[r2SCAN+rVV10 shifted to the HSE06 gap] KPaSb2 in R-3m: calculated offset of the absorption onset above the band gap = 0.22 eV, direct absorption onset at α = 10 μm⁻¹ = 1.73 eV, α at 589 nm (direct transitions only) = 24 per μm, ideal solar cell efficiency for a 0.5 μm thick absorber with direct absorption only = 25.1 %
[r2SCAN+U shifted to the HSE06 gap] YVO3 in Imma: calculated offset of the absorption onset above the band gap = 0.13 eV, direct absorption onset at α = 10 μm⁻¹ = 2.83 eV, α at 589 nm (direct transitions only) = 0.00 per μm, ideal solar cell efficiency for a 0.5 μm thick absorber with direct absorption only = 7.4 %
[r2SCAN+U shifted to the HSE06 gap] TiVO4 in Cmmm: calculated offset of the absorption onset above the band gap = 0.43 eV, direct absorption onset at α = 10 μm⁻¹ = 3.93 eV, α at 589 nm (direct transitions only) = 0.00 per μm, ideal solar cell efficiency for a 0.5 μm thick absorber with direct absorption only = 6.3 %
[r2SCAN shifted to the HSE06 gap] AgZn2GaSe4 in I-42m: calculated offset of the absorption onset above the band gap = 0.07 eV, direct absorption onset at α = 10 μm⁻¹ = 3.12 eV, α at 589 nm (direct transitions only) = 3.2 per μm, ideal solar cell efficiency for a 0.5 μm thick absorber with direct absorption only = 23.9 %
[r2SCAN+rVV10 shifted to the HSE06 gap] KZrSe2F in P21/m: calculated offset of the absorption onset above the band gap = 0.25 eV, direct absorption onset at α = 10 μm⁻¹ = 2.27 eV, α at 589 nm (direct transitions only) = 0.082 per μm, ideal solar cell efficiency for a 0.5 μm thick absorber with direct absorption only = 16.9 %
[r2SCAN+rVV10 shifted to the HSE06 gap] Sr2LaUS6 in P21/c: calculated offset of the absorption onset above the band gap = 0.51 eV, direct absorption onset at α = 10 μm⁻¹ = 3.44 eV, α at 589 nm (direct transitions only) = 0.00 per μm, ideal solar cell efficiency for a 0.5 μm thick absorber with direct absorption only = 3.4 %
[r2SCAN+rVV10 shifted to the HSE06 gap] C17H11BCl2F2N2O2 in P-1: calculated offset of the absorption onset above the band gap = 0.02 eV, direct absorption onset at α = 10 μm⁻¹ = 2.25 eV, α at 589 nm (direct transitions only) = 0.00 per μm, ideal solar cell efficiency for a 0.5 μm thick absorber with direct absorption only = 10.7 %
[r2SCAN shifted to the HSE06 gap] NaAuSe2 in P2_1/c: calculated offset of the absorption onset above the band gap = 0.17 eV, direct absorption onset at α = 10 μm⁻¹ = 1.96 eV, α at 589 nm (direct transitions only) = 17 per μm, ideal solar cell efficiency for a 0.5 μm thick absorber with direct absorption only = 24.4 %
[r2SCAN+rVV10 shifted to the HSE06 gap] Li3Sm2DyTe6 in C2/m (remark: 4f levels left out): calculated offset of the absorption onset above the band gap = 1.29 eV, direct absorption onset at α = 10 μm⁻¹ = 2.76 eV, α at 589 nm (direct transitions only) = 0.00 per μm, ideal solar cell efficiency for a 0.5 μm thick absorber with direct absorption only = 4.4 %
[r2SCAN shifted to the HSE06 gap] PdAs2 (palladium diarsenide) in C2/c: calculated offset of the absorption onset above the band gap = 0.14 eV, direct absorption onset at α = 10 μm⁻¹ = 1.28 eV, α at 589 nm (direct transitions only) = 37 per μm, ideal solar cell efficiency for a 0.5 μm thick absorber with direct absorption only = 23.6 %
[r2SCAN shifted to the HSE06 gap + spin-orbit coupling] Ra3SrTe4 in Cmmm: calculated offset of the absorption onset above the band gap = 0.26 eV, direct absorption onset at α = 10 μm⁻¹ = 3.22 eV, α at 589 nm (direct transitions only) = 0.00 per μm, ideal solar cell efficiency for a 0.5 μm thick absorber with direct absorption only = 12.8 %
[r2SCAN+rVV10 shifted to the HSE06 gap] FrAs2 in C2/m: calculated offset of the absorption onset above the band gap = 0.51 eV, direct absorption onset at α = 10 μm⁻¹ = 2.25 eV, α at 589 nm (direct transitions only) = 7.4 per μm, ideal solar cell efficiency for a 0.5 μm thick absorber with direct absorption only = 18.7 %
[r2SCAN shifted to the HSE06 gap] SrNbO2N (strontium niobium oxynitride) in Ima2: calculated offset of the absorption onset above the band gap = 0.43 eV, direct absorption onset at α = 10 μm⁻¹ = 3.50 eV, α at 589 nm (direct transitions only) = 0.00 per μm, ideal solar cell efficiency for a 0.5 μm thick absorber with direct absorption only = 3.6 %
[r2SCAN+rVV10 shifted to the HSE06 gap] PtSe2O5 in C2/c: calculated offset of the absorption onset above the band gap = 0.67 eV, direct absorption onset at α = 10 μm⁻¹ = 4.17 eV, α at 589 nm (direct transitions only) = 0.00 per μm, ideal solar cell efficiency for a 0.5 μm thick absorber with direct absorption only = 3.6 %
[r2SCAN shifted to the HSE06 gap] Ca2PaNpO8 in P2/m: calculated offset of the absorption onset above the band gap = 0.06 eV, direct absorption onset at α = 10 μm⁻¹ = 3.06 eV, α at 589 nm (direct transitions only) = 0.00 per μm, ideal solar cell efficiency for a 0.5 μm thick absorber with direct absorption only = 13.5 %
[r2SCAN+rVV10 shifted to the HSE06 gap] AuS2Br2 in P-1: calculated offset of the absorption onset above the band gap = 0.08 eV, direct absorption onset at α = 10 μm⁻¹ = 1.43 eV, α at 589 nm (direct transitions only) = 21 per μm, ideal solar cell efficiency for a 0.5 μm thick absorber with direct absorption only = 30.7 %
[r2SCAN shifted to the HSE06 gap] LiSr2NTe in P4/mmm: calculated offset of the absorption onset above the band gap = 0.03 eV, direct absorption onset at α = 10 μm⁻¹ = 2.82 eV, α at 589 nm (direct transitions only) = 2.4 per μm, ideal solar cell efficiency for a 0.5 μm thick absorber with direct absorption only = 27.2 %
[r2SCAN+rVV10 shifted to the HSE06 gap] Cs6US6 in R-3: calculated offset of the absorption onset above the band gap = 0.35 eV, direct absorption onset at α = 10 μm⁻¹ = 2.81 eV, α at 589 nm (direct transitions only) = 0.00 per μm, ideal solar cell efficiency for a 0.5 μm thick absorber with direct absorption only = 7.5 %
[r2SCAN+rVV10 shifted to the HSE06 gap] Ag4ZrSe4 in I-42m: calculated offset of the absorption onset above the band gap = 0.47 eV, direct absorption onset at α = 10 μm⁻¹ = 3.26 eV, α at 589 nm (direct transitions only) = 0.00 per μm, ideal solar cell efficiency for a 0.5 μm thick absorber with direct absorption only = 10.9 %
[r2SCAN+rVV10 shifted to the HSE06 gap] Rb2CeNpS4 in P2/m: calculated offset of the absorption onset above the band gap = 0.43 eV, direct absorption onset at α = 10 μm⁻¹ = 2.78 eV, α at 589 nm (direct transitions only) = 0.00 per μm, ideal solar cell efficiency for a 0.5 μm thick absorber with direct absorption only = 13.7 %
[r2SCAN+rVV10 shifted to the HSE06 gap] MgSnTe2 in P3m1: calculated offset of the absorption onset above the band gap = 0.12 eV, direct absorption onset at α = 10 μm⁻¹ = 2.09 eV, α at 589 nm (direct transitions only) = 10 per μm, ideal solar cell efficiency for a 0.5 μm thick absorber with direct absorption only = 23.9 %
[r2SCAN+U shifted to the HSE06 gap] Ba2CaCr2O6 in I4/mmm: calculated offset of the absorption onset above the band gap = 0.04 eV, direct absorption onset at α = 10 μm⁻¹ = 3.81 eV, α at 589 nm (direct transitions only) = 0.00 per μm, ideal solar cell efficiency for a 0.5 μm thick absorber with direct absorption only = 18.9 %
[r2SCAN+rVV10 shifted to the HSE06 gap] EuSnI4 in P2/m: calculated offset of the absorption onset above the band gap = 0.20 eV, direct absorption onset at α = 10 μm⁻¹ = 4.91 eV, α at 589 nm (direct transitions only) = 0.00 per μm, ideal solar cell efficiency for a 0.5 μm thick absorber with direct absorption only = 6.5 %
[r2SCAN+rVV10 shifted to the HSE06 gap] Ba6As3N in R-3: calculated offset of the absorption onset above the band gap = 0.43 eV, direct absorption onset at α = 10 μm⁻¹ = 1.95 eV, α at 589 nm (direct transitions only) = 8.3 per μm, ideal solar cell efficiency for a 0.5 μm thick absorber with direct absorption only = 24.0 %